With r2SCAN, we obtain for orthorhombic Ga2CdPt2Pd (Cmmm) a mean atomic volume of 18.1 Å³ per atom.
Calculations on NaPb7S8 (Fm-3m) with PBEsol yield a mean atomic volume of 24.9 Å³ per atom.